First-principles data

β-N4Si3, complex of the hydrogen interstitial and a phosphorus substitutional on silicon (H_i–P_Si), total magnetic moment 0 μB for q = +2 and 1 μB for q = +1, metastable configuration at q = +2 / r2SCAN + one-dimensional multiphonon theory with HSE06 coupling (remark: a lower electronic state was found; it has rearranged away from the named sites; one charge is never the lowest (negative U); the pair isn't bound at some charges; the carrier changes its orbital on the way; one vibration describes it poorly; such values missed their lab check badly, and real capture can be far faster) / direct multiphonon capture cross-section at 300 K (hole capture at charge +1): 4.1e-23 cm²
monoclinic HfO2 (space group P21/c), Sn on Hf's site next to a vacancy of O, on the O site with 3 Hf neighbours at a mean 2.08 Å, net spin 0 μB at charge 0 and 1 μB at charge -1 / HSE06 + one-dimensional multiphonon theory (remark: near or past the s-wave limit, so it only shows fast capture; such values missed their lab check badly, and real capture can be far faster) / direct multiphonon capture cross-section at 300 K (electron capture at charge 0): 4.4e-14 cm² / direct multiphonon capture cross-section at 150 K (electron capture at charge 0): 7e-14 cm² / direct multiphonon capture cross-section at 450 K (electron capture at charge 0): 3.1e-14 cm² / direct multiphonon capture coefficient at 300 K (electron capture at charge 0): 4.1e-07 cm³/s / activation energy of the capture cross-section near 300 K (electron capture at charge 0): -0.02 eV
wurtzite GaN (space group P6_3mc, No. 186), rhodium substitutional on gallium (RhGa), net spin moment: 0 μB for charge +2, 1 μB for charge +1 / r2SCAN + one-dimensional multiphonon theory with HSE06 coupling (remark: from an extrapolated curve; other routes probably dominate; such values missed their lab check badly, and real capture can be far faster) / direct multiphonon capture cross-section at 300 K (electron capture at charge +2): 1.4e-22 cm²
diamond cubic Si (space group Fd-3m), As on Si's site next to interstitial C, net spin 1 μB at charge 0 and 0 μB at charge -1 / r2SCAN + one-dimensional multiphonon theory with HSE06 coupling (remark: it has rearranged away from the named sites; from an extrapolated curve; other routes probably dominate; such values missed their lab check badly, and real capture can be far faster) / direct multiphonon capture cross-section at 300 K (hole capture at charge -1): 1.2e-20 cm²
4H-CSi, nickel substitutional on silicon (NiSi), at a hexagonal (h) Si lattice site, total spin moment 3 μB in the -1 charge state and 2 μB in the -2 charge state / r2SCAN + one-dimensional multiphonon theory with HSE06 coupling (remark: such values missed their lab check badly, and real capture can be far faster) / direct multiphonon capture cross-section at 300 K (electron capture at charge -1): 9.6e-18 cm²